AgIn2Zr (P4/mmm) was studied in DFT (r2SCAN), where its net magnetization equals 0.00 μ_B/atom.

Co2Ga4Mn (P4/mmm) was studied in DFT (r2SCAN) (remark: the magnetic order is undecided), where its net magnetization equals 0.00 μ_B/atom.

MnPdSb6 (C2/m) was studied in DFT (r2SCAN), where its net magnetization equals 0.00 μ_B/atom.

Within r²SCAN+rVV10, Cd2OTe (I-42d) is found to have a net magnetization of 0.00 μ_B/atom.

Within r²SCAN+U, Li2MnTeO6 (R3) is found to have a net magnetization of 0.30 μ_B/atom.

Ag2Au2In (C2/m) was studied in DFT (r2SCAN), where its net magnetization equals 0.00 μ_B/atom.

CaMoO3 (Pnma) was studied in r²SCAN+U+rVV10, where its net magnetization equals 0.00 μ_B/atom.

AgAsGa2Se2 (I-4m2) was studied in r²SCAN+rVV10, where its net magnetization equals 0.00 μ_B/atom.

Within DFT (r2SCAN), SnIrO4 (Cmmm) is found to have a net magnetization of 0.00 μ_B/atom.

Mg3(BO3)F3 (P63/m) was studied in DFT (r2SCAN), where its net magnetization equals 0.00 μ_B/atom.

ordered Ga0.75Al0.25N (Pmn21) was studied in DFT (r2SCAN), where its net magnetization equals 0.00 μ_B/atom.

Within DFT (r2SCAN), Hf5ZnSb3 (P63/mcm) is found to have a net magnetization of 0.00 μ_B/atom.